First-principles data

Ba2ZrRuO6 (No. 139), substitutional H on the O site (HO), sublattice concentration 1/18 by HSE -> N(E) within ~0.4 eV of EF 0.014 states/eV per atom, total spin moment per cell 5 μ_B, largest local spin magnetic moment μ_spin 1.279 μ_B
CrFe4Rh (No. 216), neutral antisite Cr on the Fe sublattice (CrFe), calculated in a cell of 24 atoms by GGA-PBEsol (remark: doubtful) -> N(E) within ~0.4 eV of EF 0.980 states/eV per atom, spin polarisation near the Fermi level 10.20 %, total spin moment per cell 19.31 μ_B, largest local spin magnetic moment μ_spin 2.124 μ_B
Ti2GaN (No. 194), substitutional Hg on the Ga site (HgGa), sublattice concentration 1/8 by LDA -> N(E) within ~0.4 eV of EF 0.444 states/eV per atom
Ba2InTe4 (No. 11), substitutional Y on the Ba site (YBa) (11-fold site), sublattice concentration 1/8 by r²SCAN+SOC (remark: doubtful: the cells may differ in a second way, such as a distortion that only some of them made, so their differences needn't come from the stated change) -> N(E) within ~0.4 eV of EF 0.130 states/eV per atom
LaAu3In4 (P4/mmm), Pt substituting for Au (5-fold site), 1 in 12 by r²SCAN -> N(E) within ~0.4 eV of EF 0.416 states/eV per atom
Mg4Pt5Cu (No. 123) by r²SCAN (remark: doubtful) -> N(E) within ~0.4 eV of EF 0.254 states/eV per atom
Zr5RuSb3 (No. 193), substitutional Pb on the Sb site (PbSb), sublattice concentration 1/12 by HSE -> N(E) within ~0.4 eV of EF 0.524 states/eV per atom
AgCu4F8 (No. 12), neutral vacancy on the F sublattice (VF) (site 2 of 3), calculated in a cell of 26 atoms by r²SCAN+rVV10 -> N(E) within ~0.4 eV of EF 0.336 states/eV per atom, spin polarisation near the Fermi level -99.91 %, total spin moment per cell 5 μ_B, largest local spin magnetic moment μ_spin 0.641 μ_B
Mn2Ni5Si (Pbam), neutral Ni-on-Mn antisite, 32-atom cell by HSE -> N(E) within ~0.4 eV of EF 0.230 states/eV per atom, spin polarisation near the Fermi level 4.32 %, total spin moment per cell 40.06 μ_B, largest local spin magnetic moment μ_spin 3.925 μ_B
Au3SnBi3 (No. 148) by PBEsol+D3(BJ) -> N(E) within ~0.4 eV of EF 0.455 states/eV per atom
ZrRhSn (No. 190), substitutional Ag on the Rh site (AgRh) (9-fold site), sublattice concentration 1/12 by GGA-PBEsol -> N(E) within ~0.4 eV of EF 0.450 states/eV per atom
Ca2RhAgN (No. 123), substitutional Cd on the Ca site (CdCa), sublattice concentration 1/12 by TM -> N(E) within ~0.4 eV of EF 0.392 states/eV per atom
Fe4Ir7Ni (No. 164), substitutional Ru on the Fe site (RuFe) (site 1 of 2), with 6.25% ruthenium by r²SCAN (remark: doubtful) -> N(E) within ~0.4 eV of EF 0.898 states/eV per atom, spin polarisation near the Fermi level 0.03 %, largest local spin magnetic moment μ_spin 3.084 μ_B
orthorhombic copper germanium selenide (No. 44), substitutional Au on the Ge site (AuGe), sublattice concentration 1/5 by GGA-PBEsol (remark: doubtful: it relaxed to a cell whose proportions differ from the given one's by over 8%) -> N(E) within ~0.4 eV of EF 0.314 states/eV per atom
Ti2TaRu4Al (No. 160) by GAM -> N(E) within ~0.4 eV of EF 0.181 states/eV per atom
SrCaPt8B2 (No. 162), neutral vacancy on the Pt sublattice (VPt) (6-fold site), calculated in a cell of 36 atoms by HSEsol -> N(E) within ~0.4 eV of EF 0.372 states/eV per atom
CsMnVCl6 (No. 149) by r²SCAN+rVV10 (remark: doubtful: the run may have ended in a false, metastable or unconverged electronic or spin state) -> N(E) within ~0.4 eV of EF 0.414 states/eV per atom
Fe3Co4Al (No. 123) by SOGGA -> N(E) within ~0.4 eV of EF 0.684 states/eV per atom, spin polarisation near the Fermi level -45.17 %, largest local spin magnetic moment μ_spin 2.747 μ_B
In2Pd4SnSbBi2 (No. 8) by HSE -> N(E) within ~0.4 eV of EF 0.323 states/eV per atom, E_mix (ref. InPd2SnBi and InPd2SbBi, both C2/m) 0.629 meV atom⁻¹
Ca2Ir2Al3 (No. 12) by LDA -> N(E) within ~0.4 eV of EF 0.479 states/eV per atom
Y2NiAs2 (No. 194) by r²SCAN -> N(E) within ~0.4 eV of EF 0.267 states/eV per atom
Sc4Pt2AgCu (No. 166), neutral vacancy on the Sc sublattice (VSc) (next to 3 Ag, 1 Cu, 4 Pt and 6 Sc), calculated in a cell of 32 atoms by GGA-PBEsol -> N(E) within ~0.4 eV of EF 0.713 states/eV per atom
Hf2TaMoSi2 (No. 31) by GGA-PBEsol -> N(E) within ~0.4 eV of EF 0.296 states/eV per atom, Hill shear modulus 115.9 GPa, E_VRH 289.2 GPa, isotropic Poisson ratio (VRH) 0.248, longitudinal sound velocity vl (polycrystalline) 5.491 km/s, speed of sound (shear waves, polycrystal) 3.180 km/s
ScFeAl (Amm2), neutral Fe vacancy (site 1 of 3), 36-atom cell by r²SCAN -> N(E) within ~0.4 eV of EF 0.698 states/eV per atom, spin polarisation near the Fermi level -35.15 %, total spin moment per cell 19.21 μ_B, largest local spin magnetic moment μ_spin 2.640 μ_B
Y4CoCu3 (No. 25) by HSEsol -> N(E) within ~0.4 eV of EF 0.592 states/eV per atom
MgLa2Zn4In3 (C222), Ge substituting for In (4-fold site), 1 in 9 by HSE -> N(E) within ~0.4 eV of EF 0.301 states/eV per atom
Ca2ScRh7P3 (No. 119), substitutional Y on the Ca site (YCa), sublattice concentration 1/4 by HSE -> N(E) within ~0.4 eV of EF 0.450 states/eV per atom
MoVS3Se (No. 25), substitutional P on the S site (P_S) (site 2 of 3), sublattice concentration 1/12 by r²SCAN -> N(E) within ~0.4 eV of EF 0.414 states/eV per atom
SrCuGe (No. 194), neutral antisite Ge on the Cu sublattice (GeCu), calculated in a cell of 24 atoms by HSE -> N(E) within ~0.4 eV of EF 0.291 states/eV per atom
MgZr2 (No. 12) by HISS -> N(E) within ~0.4 eV of EF 0.434 states/eV per atom
ZrPd5As (P4/mmm), neutral As-on-Pd antisite (12-fold site), 28-atom cell by GGA-PBEsol -> N(E) within ~0.4 eV of EF 0.440 states/eV per atom
CaTaNb2O8 (No. 8) by mBEEF -> N(E) within ~0.4 eV of EF 0.254 states/eV per atom